First-principles data

Formula & Symmetry & Theory & Result \\
\hline
FeRh4Zn2Si & P4/mmm & r2SCAN with spin–orbit coupling & magnetocrystalline anisotropy constant -0.089 MJ/m³; MCA energy -0.058 meV per magnetic atom \\
NiV₂ & P4₂/mnm & r2SCAN with spin–orbit coupling & magnetocrystalline anisotropy constant 0.039 MJ/m³; MCA energy 0.0063 meV per magnetic atom \\
Co₂TaZr & P2₁/m & r2SCAN with spin–orbit coupling & magnetocrystalline anisotropy constant 0.065 MJ/m³; MCA energy 0.012 meV per magnetic atom \\
Fe₅Cr₂ & I4/mmm & r2SCAN with spin–orbit coupling & magnetocrystalline anisotropy constant -1.06 MJ/m³; MCA energy -0.080 meV per magnetic atom \\
ZnFe₅V₄ & P4/mmm & r2SCAN with spin–orbit coupling & magnetocrystalline anisotropy constant -0.33 MJ/m³; MCA energy -0.029 meV per magnetic atom \\
ZnCoFe₁₄ & Cmmm & r2SCAN with spin–orbit coupling & magnetocrystalline anisotropy constant 0.19 MJ/m³; MCA energy 0.015 meV per magnetic atom; upper limit of the energy product 355 kJ/m³ \\
AlMn₅V₄ & P4/mmm & r2SCAN with spin–orbit coupling & magnetocrystalline anisotropy constant 0.21 MJ/m³; MCA energy 0.019 meV per magnetic atom; μ₀H_K 1.3 T; κ (magnetic hardness) 1.29; upper limit of the energy product 31 kJ/m³ \\
CoCr₈ & I4/mmm & r2SCAN with spin–orbit coupling & magnetocrystalline anisotropy constant -0.085 MJ/m³; MCA energy -0.0067 meV per magnetic atom \\
Pd₅VP & P4/mmm & r2SCAN with spin–orbit coupling & magnetocrystalline anisotropy constant 0.13 MJ/m³; MCA energy 0.083 meV per magnetic atom; μ₀H_K 1.3 T; κ (magnetic hardness) 1.64; upper limit of the energy product 12 kJ/m³ \\
Pt₃CoY₄ & Pmm2 & r2SCAN with spin–orbit coupling & magnetocrystalline anisotropy constant 0.38 MJ/m³; MCA energy 0.42 meV per magnetic atom \\
GaIrCoTi & F4̄3m & r2SCAN with spin–orbit coupling & magnetocrystalline anisotropy constant 0.32 MJ/m³; MCA energy 0.11 meV per magnetic atom \\
FePd2Pt & P21/m & r2SCAN with spin–orbit coupling & magnetocrystalline anisotropy constant 0.43 MJ/m³; MCA energy 0.15 meV per magnetic atom; μ₀H_K 1.2 T; κ (magnetic hardness) 0.82; upper limit of the energy product 157 kJ/m³ \\
NiCoSrSi₂ & I4̄m2 & r2SCAN with spin–orbit coupling & magnetocrystalline anisotropy constant -0.12 MJ/m³; MCA energy -0.065 meV per magnetic atom \\
RhCo₂ScB & P4/mmm & r2SCAN with spin–orbit coupling & magnetocrystalline anisotropy constant -0.81 MJ/m³; MCA energy -0.16 meV per magnetic atom \\
Fe3Co4Al & P4/mmm & r2SCAN with spin–orbit coupling & magnetocrystalline anisotropy constant -0.12 MJ/m³; MCA energy -0.010 meV per magnetic atom \\
AlGaCr₄C₂ & P6̄m2 & r2SCAN with spin–orbit coupling & magnetocrystalline anisotropy constant 0.077 MJ/m³; MCA energy 0.011 meV per magnetic atom \\